DFT results

monoclinic ordered Hf₀.₅Ti₀.₅S₁.₅Se₀.₅ (Pm) by r²SCAN+D3(BJ) => shear modulus (Hill average) 28.19 GPa, Young's modulus (Hill average) 68.56 GPa, Poisson's ratio (Hill average) 0.216